First-principles data

compound  space group  theory  result
CdMoO2(PO4)  P21/c  r²SCAN+U  d$_{NN}$(P–O) 1.51 Å; d$_{NN}$(Mo–O) 1.70 Å; d$_{NN}$(Cd–O) 2.25 Å
ZrOTe  P4/nmm  r²SCAN+rVV10  bulk modulus K 56 GPa
Fe5Co6Si  Immm  r²SCAN  ρλ figure of merit along the worst transport axis 16.9 ×10⁻¹⁶ Ω m²; current spin polarisation P 83 %
LaCu$_4$In$_8$  I4/mmm, #139  r²SCAN  imaginary part of the interband dielectric function at 0.5 eV 101; imaginary part of the interband dielectric function at 0.75 eV 76; imaginary part of the interband dielectric function at 1 eV 74; imaginary part of the interband dielectric function at 1.25 eV 55; imaginary part of the interband dielectric function at 1.5 eV 41; imaginary part of the interband dielectric function at 2 eV 27
Ni$_3$PdPt$_{12}$  P4/mmm, #123  HSE  calculated electronic band gap 0.00 eV
CaZnGa  Pnma, #62  r²SCAN  lightness in the CIE L*a*b* color space 82; CIELAB a* -4; b* (CIELAB color) 3; C* (CIELAB color) 5
Nb$_2$B  I4/mcm, #140  r²SCAN  intensity reflection coefficient at 450 nm 54 %; intensity reflection coefficient at 550 nm 57 %; intensity reflection coefficient at 633 nm 57 %; intensity reflection coefficient at 650 nm 58 %
C$_{10}$H$_{12}$N$_2$O$_2$  P$\bar{1}$, #2  r²SCAN+rVV10 shifted to the HSE06 gap  refractive index n at 38° from [010] (λ = 589 nm) 1.53; refractive index at 589 nm at 45° to the c axis 1.87; refractive index at 589 nm at 48° to the c axis 2.32
YScRuO$_6$  P$\bar{3}$1c, #163  r²SCAN  PDOS(E$_F$) of yttrium 4d orbitals per eV per atom of Y 0.037; PDOS(E$_F$) of scandium 3d orbitals per eV per atom of Sc 0.044; PDOS(E$_F$) of ruthenium 4d orbitals per eV per atom of Ru 1.23; PDOS(E$_F$) of oxygen 2p orbitals per eV per atom of O 0.34
Ba$_2$YAg$_5$Se$_6$  C2/m, #12  r²SCAN+rVV10  d$_{NN}$(Ag–Se) 2.52 Å; d$_{NN}$(Y–Se) 2.88 Å; d$_{NN}$(Ba–Se) 3.27 Å
Rb$_3$Y$_3$PuS$_8$  R$\bar{3}$m, #166  r²SCAN+rVV10  ρ 3.95 g/cc
W$_3$MoMn$_8$  P3m1, #156  r²SCAN  logarithmic derivative of the magnetic moment with respect to volume 2.76; bulk modulus of elasticity 165 GPa